[harmonic transition-state theory on RPBE//rev-vdW-DF2] the reaction C6H6* → cyclo[CCHCHCHCHCH]* + H* on Mo(321): log10 of the forward rate constant in s⁻¹ at 200 °C = 3.2, log10 of the forward rate constant in s⁻¹ at 300 °C = 5.0, log10 of the forward rate constant in s⁻¹ at 400 °C = 6.2, lg(k_rev/s⁻¹) at 300 °C, site-normalised, unit coverages = 3.6, log10 of the reactive sticking probability at 300 °C = -3.2